MnTlNa₂Cl₈ in No. 2 | r2SCAN+U+rVV10 | net spin moment: 0.3 μB per atom
Ca3FeCl8 in C222 | r2SCAN+U+rVV10 | net spin moment: 0.3 μB per atom